{"compound": "Al1 Ga1 O2(0001) surface", "space_group": "R-3m", "method": "r2SCAN", "remark": "may be polar", "surface energy per unit area [J m-2]": 1.87}
{"compound": "In2 S3 Si1", "space_group": "P-1", "method": "an optimally tuned hybrid with spin-orbit coupling", "calculated band gap [eV]": 2.10}
{"compound": "Ga1 Hf4 N2", "space_group": "Cmcm", "system": "dilute limit of As doping", "method": "r2SCAN", "enthalpy of solution of As substituting for N [eV]": 0.01, "ΔH_sol(As on N site) at saturation [eV]": 1.94, "volume change per As atom substituting for N [Å^3]": 18.2}
{"compound": "Nb1 Sn1", "space_group": "P213", "method": "r2SCAN", "modulus of rigidity [GPa]": 46, "Young's modulus E [GPa]": 124}
{"compound": "Ni2B", "space_group": "I4/mcm", "system": "face: (0 0 1), rich: Ni", "method": "r2SCAN", "E_surf of the energetically preferred (001) termination in the Ni-rich limit [J m-2]": 2.51}
{"compound": "Cs2RbYF6", "space_group": "Fm-3m", "method": "an estimate of Ce³⁺'s light (r2SCAN+U ΔSCF and a learned potential's force constants, scaled to measurement)", "est. Ce(III) 5d-to-4f transition energy in emission [eV]": 3.62}
{"compound": "O13 Sc2 Se5", "space_group": "P-1", "method": "the study of doping limits (r2SCAN+rVV10, against HSE06's band edges)", "n-type doping limit below the CBM [eV]": 1.83, "p-type Fermi-level pinning energy above the valence-band maximum [eV]": 1.29}
{"compound": "UB4", "space_group": "P4/mbm", "method": "r2SCAN+rVV10", "magnetization M [μ_B/atom]": 0.00}
{"compound": "BaHoAgTe3", "space_group": "Cmcm", "method": "HSE06", "remark": "4f levels left out", "calculated band gap [eV]": 1.38}
{"compound": "Ba2 Ni1 O3 P1 Sc1", "space_group": "P4/nmm", "method": "r2SCAN", "heat of formation [eV atom⁻¹]": -2.59}
{"compound": "Ca6 Hf1 S8", "space_group": "Fm-3m", "method": "r2SCAN", "average volume per atom [Å³/atom]": 24.0}
{"compound": "Ge1 O5 Sn3", "space_group": "P21", "system": "temperature: 300, carriers: holes, doping: 19", "method": "r2SCAN", "AMSET hole mobility along the second-best axis at 300 K [cm²/(V s)]": 10, "relative contribution of polar optical phonons to hole scattering in the pure crystal at 300 K [%]": 98, "hole POP scattering rate at 300 K (undoped crystal) [per ps]": 199.2, "μ_h (p = 10¹⁹ cm⁻³, 300 K, AMSET) [cm²/(V s)]": 17, "AMSET electrical conductivity at 300 K for a hole concentration of 10¹⁹ cm⁻³ [S/cm]": 28, "maximum p-type power factor along the best axis at 300 K from AMSET [μW/(cm K²)]": 6.3}